First-principles data

| Formula | Symmetry | Case | lab value | Method | Remark | Result |
|---|---|---|---|---|---|---|
| ordered Hf0.5Zr0.5S0.5Se1.5 | Cm | - | - | r²SCAN+D3(BJ) | - | volume 25 Å³/atom |
| ZrPtGe | P6_3mc | - | - | HSE06 hybrid DFT | doubtful: it includes the strain energy of another functional's geometry | formation energy -1.1 eV/atom |
| TiNbAl2 | P4/mmm | - | - | DFT-LDA | - | density of states within about 0.4 eV of the Fermi level 0.638 states/eV per atom |
| MoTe2 | P-6m2 | - | MoTe2 (P63/mmc): density 7.7 g/cm³ | r²SCAN+rVV10 | - | lattice constant a 3.540 Å; lattice constant c 22.02 Å; density 7.319 g/cm³; mean distance to the nearest neighbour 2.720 Å; mean spacing of the layers 7.340 Å |
| IrCoGa2 | P4/mmm | (110) surface, 8.3 Å film | - | DFT (PBEsol) | - | density of states within about 0.2 eV of the Fermi level 0.613 states/eV per atom; spin polarisation near the Fermi level -4.63 %; largest spin moment on one atom 0.138 μB |
| PbO | P2_12_12_1 | (100) surface, 7.9 Å film | - | DFT (PBEsol) | - | surface energy 0.4 J/m2 |
| La2Rh4InSn3 | P-4m2 | neutral vacancy on the rhodium sublattice (VRh) (site 3 of 3), 30-atom cell, from the pure elements | - | HSE06 hybrid DFT | doubtful: it includes the strain energy of another functional's geometry | formation energy 1.3 eV |
| VSbO5 | C2/c | neutral Sb-on-V antisite, 28-atom cell | - | HSE06 hybrid DFT | - | calculated widest gap near the Fermi level 3.740 eV; calculated gap between filled and empty levels 3.740 eV |